According to PET-MAD-S 1.6+D3(BJ) (machine-learned potential), Zn4HgS3Se2 (R3m) has a shear modulus (Hill average) of 26.49 GPa, a Young's modulus (Hill average) of 70.27 GPa, an elastic constant C11 of 101.9 GPa, an elastic constant C12 of 51.18 GPa, an elastic constant C13 of 42.79 GPa and an elastic constant C33 of 130.1 GPa.

At the DFT (PBE) level, Ga3As2Sb (Pm) (on the lattice of Al3As2Sb) (remark: doubtful) shows a shear modulus (Hill average) of 34.57 GPa, a Young's modulus (Hill average) of 85.95 GPa, a Poisson's ratio (Hill average) of 0.243, a longitudinal speed of sound in a polycrystal of 4.425 km/s, a transverse speed of sound in a polycrystal of 2.577 km/s and an elastic Debye temperature of 288.9 K.

According to DFT (PBE), GaInPSb (R3m) (remark: doubtful) has a shear modulus (Hill average) of 28.81 GPa, a Young's modulus (Hill average) of 72.80 GPa, an elastic constant C11 of 94.58 GPa, an elastic constant C12 of 34.01 GPa, an elastic constant C13 of 24.72 GPa and an elastic constant C33 of 105.2 GPa.

According to PET-OMat-S (machine-learned potential), Ta2CSi (R-3m) has a shear modulus (Hill average) of 31.79 GPa, a Young's modulus (Hill average) of 90.49 GPa, an elastic constant C11 of 254.9 GPa, an elastic constant C12 of 141.5 GPa, an elastic constant C13 of 175.6 GPa and an elastic constant C33 of 299.1 GPa.

At the DFT (PBEsol) level, AlGaNP (P3m1) (remark: doubtful) shows a shear modulus (Hill average) of 54.66 GPa, a Young's modulus (Hill average) of 140.6 GPa, an elastic constant C11 of 169.9 GPa, an elastic constant C12 of 75.40 GPa, an elastic constant C13 of 60.50 GPa and an elastic constant C33 of 267.9 GPa.

According to PET-OMAD-S (machine-learned potential), the yttrium indium aluminum nitride YInAl2N4 (P2/m) has a shear modulus (Hill average) of 121.7 GPa, a Young's modulus (Hill average) of 302.0 GPa, a Poisson's ratio (Hill average) of 0.240, a longitudinal speed of sound in a polycrystal of 7.685 km/s, a transverse speed of sound in a polycrystal of 4.493 km/s and an elastic Debye temperature of 671.1 K.

At the MACE-MPA-0 (machine-learned potential) level, the strontium calcium vanadium oxide SrCaVO4 (I4mm) shows a shear modulus (Hill average) of 54.91 GPa, a Young's modulus (Hill average) of 143.9 GPa, an elastic constant C11 of 177.1 GPa, an elastic constant C12 of 74.17 GPa, an elastic constant C13 of 108.9 GPa and an elastic constant C33 of 222.7 GPa.

According to EAM (force field), the Pt-Ni-Al compound Pt3Ni3Al2 (Pmmm) has a shear modulus (Hill average) of 49.75 GPa and a Young's modulus (Hill average) of 136.0 GPa.

At the DFT (PBE) level, the tin selenide SnSe2 (I-42d) (lattice parameters set to GeSe2 values) shows a shear modulus (Hill average) of 7.14 GPa, a Young's modulus (Hill average) of 19.27 GPa, an elastic constant C11 of 37.58 GPa, an elastic constant C12 of 6.20 GPa and an elastic constant C13 of 24.35 GPa.

At the DFT (PBE) level, Ge3As4 (P-43m) shows a shear modulus (Hill average) of 27.87 GPa, a Young's modulus (Hill average) of 69.81 GPa, an elastic constant C11 of 76.28 GPa, an elastic constant C12 of 32.40 GPa and an elastic constant C44 of 32.71 GPa.

At the DFT (PBE) level, Pb3S2Se (P-3m1) shows a shear modulus (Hill average) of 29.64 GPa, a Young's modulus (Hill average) of 74.68 GPa, an elastic constant C11 of 88.64 GPa, an elastic constant C12 of 27.06 GPa and an elastic constant C13 of 39.32 GPa.

At the PET-OMat-S (machine-learned potential) level, ordered W0.5Mo0.5N (P-3m1) shows a shear modulus (Hill average) of 221.0 GPa, a Young's modulus (Hill average) of 548.2 GPa, an elastic constant C11 of 566.6 GPa, an elastic constant C12 of 225.6 GPa, an elastic constant C13 of 216.2 GPa and an elastic constant C33 of 732.6 GPa.

According to PET-OMAD-S (machine-learned potential), Sc6InB2Sb (P4/mmm) has a shear modulus (Hill average) of 65.86 GPa, a Young's modulus (Hill average) of 155.7 GPa, an elastic constant C11 of 188.2 GPa, an elastic constant C12 of 28.52 GPa, an elastic constant C13 of 27.80 GPa and an elastic constant C33 of 189.0 GPa.

According to MACE-MPA-0 (machine-learned potential), the platinum indium telluride Pt8In2Te (P4/mmm) has a shear modulus (Hill average) of 42.80 GPa, a Young's modulus (Hill average) of 118.2 GPa, an elastic constant C11 of 208.9 GPa, an elastic constant C12 of 146.4 GPa, an elastic constant C13 of 145.0 GPa and an elastic constant C33 of 201.5 GPa.

At the PET-MAD-S 1.6 (machine-learned potential) level, the zirconium vanadium silicide ZrVSi2 (P21/m) shows a shear modulus (Hill average) of 99.35 GPa and a Young's modulus (Hill average) of 244.3 GPa.

At the SevenNet-l3i5 (machine-learned potential) level, the manganese gallium boride Mn2GaB2 (Cmmm) shows a shear modulus (Hill average) of 86.00 GPa, a Young's modulus (Hill average) of 232.4 GPa, a Poisson's ratio (Hill average) of 0.351, a longitudinal speed of sound in a polycrystal of 7.229 km/s, a transverse speed of sound in a polycrystal of 3.465 km/s and an elastic Debye temperature of 551.0 K.

At the r2SCAN meta-GGA level, Ta2NbN3 (R32) shows a shear modulus (Hill average) of 250.2 GPa, a Young's modulus (Hill average) of 606.4 GPa, an elastic constant C11 of 657.5 GPa, an elastic constant C12 of 208.2 GPa, an elastic constant C13 of 146.3 GPa and an elastic constant C33 of 847.5 GPa.

According to MACE-MPA-0 (machine-learned potential), the Co-Ni-Al compound CoNiAl2 (P3m1) has a shear modulus (Hill average) of 57.87 GPa, a Young's modulus (Hill average) of 153.1 GPa, an elastic constant C11 of 208.0 GPa, an elastic constant C12 of 105.0 GPa, an elastic constant C13 of 96.47 GPa and an elastic constant C33 of 293.1 GPa.

According to SevenNet-0 (machine-learned potential), ZnGeAs2 (P-4m2) has a shear modulus (Hill average) of 18.09 GPa, a Young's modulus (Hill average) of 49.18 GPa, an energy relative to the I-42d structure of 1.05 meV/atom, a Poisson's ratio (Hill average) of 0.359, a longitudinal speed of sound in a polycrystal of 4.031 km/s and a transverse speed of sound in a polycrystal of 1.888 km/s. As measured, ZnGeAs2 (I-42d) has a transverse speed of sound of 2.73 km/s.

According to PET-MAD-S 1.6 (machine-learned potential), the Th-Sn compound Th2Sn (I4/mcm) has a shear modulus (Hill average) of 25.85 GPa, a Young's modulus (Hill average) of 68.33 GPa, an elastic constant C11 of 98.90 GPa, an elastic constant C12 of 48.99 GPa, an elastic constant C13 of 50.70 GPa and an elastic constant C33 of 78.71 GPa.

At the PET-OMAD-S (machine-learned potential) level, WMoO6 (P4/mmm) shows a shear modulus (Hill average) of 120.0 GPa, a Young's modulus (Hill average) of 305.8 GPa, an elastic constant C11 of 590.4 GPa, an elastic constant C12 of 44.09 GPa, an elastic constant C13 of 44.98 GPa and an elastic constant C33 of 587.8 GPa.

At the SevenNet-l3i5 (machine-learned potential) level, HfZrGe2O8 (I-4m2) shows a shear modulus (Hill average) of 83.45 GPa, a Young's modulus (Hill average) of 219.3 GPa, an elastic constant C11 of 344.6 GPa, an elastic constant C12 of 74.64 GPa, an elastic constant C13 of 134.5 GPa and an elastic constant C33 of 421.2 GPa.

At the DFT (PBE) level, CdSn3Te4 (Pm-3m) shows a shear modulus (Hill average) of 23.45 GPa, a Young's modulus (Hill average) of 59.24 GPa, an elastic constant C11 of 104.6 GPa, an elastic constant C12 of 10.22 GPa, an elastic constant C44 of 14.09 GPa and a highest zone-centre vibration of the computed cell of 123.7 cm⁻¹.

At the GFN1-xTB (tight binding) level, SnSi7 (I-42m) shows a shear modulus (Hill average) of 41.75 GPa, a Young's modulus (Hill average) of 107.8 GPa, an elastic constant C11 of 126.7 GPa, an elastic constant C12 of 65.88 GPa, an elastic constant C13 of 65.95 GPa and an elastic constant C33 of 124.8 GPa.

According to PET-OMAD-S (machine-learned potential), ordered AlP0.25As0.75 (R3m) has a shear modulus (Hill average) of 37.40 GPa, a Young's modulus (Hill average) of 95.43 GPa, an elastic constant C11 of 128.5 GPa, an elastic constant C12 of 46.31 GPa, an elastic constant C13 of 37.94 GPa and an elastic constant C33 of 137.2 GPa.

At the PET-OMat-S (machine-learned potential) level, the tantalum niobium phosphide TaNb2P3 (P-6m2) shows a shear modulus (Hill average) of 118.7 GPa, a Young's modulus (Hill average) of 294.6 GPa, an elastic constant C11 of 273.7 GPa, an elastic constant C12 of 122.0 GPa, an elastic constant C13 of 129.0 GPa and an elastic constant C33 of 439.1 GPa.

According to PET-OMat-S (machine-learned potential), ordered PbSi0.5Ge1.5 (Cm) has a shear modulus (Hill average) of 23.38 GPa, a Young's modulus (Hill average) of 59.91 GPa, a Poisson's ratio (Hill average) of 0.281, a longitudinal speed of sound in a polycrystal of 3.484 km/s, a transverse speed of sound in a polycrystal of 1.923 km/s and an elastic Debye temperature of 207.9 K.

At the SevenNet-0 (machine-learned potential) level, the Mn-Fe-Ni compound MnFeNi6 (P4/mmm) shows a shear modulus (Hill average) of 58.67 GPa, a Young's modulus (Hill average) of 157.1 GPa, an elastic constant C11 of 260.9 GPa, an elastic constant C12 of 104.5 GPa, an elastic constant C13 of 131.2 GPa and an elastic constant C33 of 213.0 GPa.

At the MACE-MPA-0 (machine-learned potential) level, the strontium hafnium zirconium oxide Sr2HfZrO6 (Pmm2) shows a shear modulus (Hill average) of 59.91 GPa and a Young's modulus (Hill average) of 157.5 GPa.

At the Stillinger-Weber (force field) level, ordered CdSe0.5Te0.5 (R3m) shows a shear modulus (Hill average) of 24.30 GPa, a Young's modulus (Hill average) of 62.26 GPa and an energy relative to the P-4m2 structure of 6.38 meV/atom.

At the PET-OMat-S (machine-learned potential) level, the Mn-Fe-Ni compound MnFeNi2 (Cmmm) shows a shear modulus (Hill average) of 55.49 GPa, a Young's modulus (Hill average) of 139.6 GPa, a Poisson's ratio (Hill average) of 0.258, a longitudinal speed of sound in a polycrystal of 4.552 km/s, a transverse speed of sound in a polycrystal of 2.601 km/s and an elastic Debye temperature of 380.7 K.

At the PET-OMAD-S+D3(BJ) (machine-learned potential) level, the potassium tin arsenide KSnAs (P63mc) shows a shear modulus (Hill average) of 18.62 GPa, a Young's modulus (Hill average) of 46.73 GPa, an elastic constant C11 of 57.01 GPa, an elastic constant C12 of 20.96 GPa, an elastic constant C13 of 21.27 GPa and an elastic constant C33 of 45.98 GPa.